Simulation summary

| compound | space group | case | method | remark | result |
|---|---|---|---|---|---|
| ordered MoSe1.5Te0.5 | P3m1, trigonal | neutral vacancy on the selenium sublattice (V_Se) (site 3 of 3), 24-atom supercell, referenced to the pure elements | MACE-MPA-0+D3(BJ) (machine-learned potential) | - | formation energy 3.08 eV |
| Mo3Ag2(100) | C2/m, monoclinic | 20.4 Å thick film | r2SCAN+SOC | - | calculated E_gap 0.00 eV |
| ordered WS1.5Se0.5 | R3m, rhombohedral | substitutional fluorine impurity at the sulfur site (F_S) (site 1 of 3), 1 out of 12 | PBE+D3(BJ) | doubtful | c 36.65 Å |
| InGa2P3 | Cm | As substituting for P (next to 3 Ga and 1 In), under -3.6% of biaxial strain in the (11-20) plane ({110} on the underlying cubic axes), 1 in 12 | DFT (PBE) | - | substitution energy 0.20 eV |
| ordered Ta0.5Nb0.5P(010) | Imm2, orthorhombic | 10.0 Å thick film | DFT (PBE) | doubtful: it includes the strain energy of another functional's geometry | specific surface energy 2.71 J/m^2 |
| RhTe | P63/mmc | neutral Rh vacancy, 32-atom cell, Rh-rich | DFT (PBEsol) | - | formation energy -0.05 eV |
| Cs2AgAuI3Cl3 | Fmm2, orthorhombic | - | DFT (PBE) | doubtful | hole effective mass (harmonic mean over directions) 1.159 m₀ |
| GaSc2BN4 | Aem2, orthorhombic | - | DFT (PBE) | - | mean atomic volume 10.9 A^3/atom |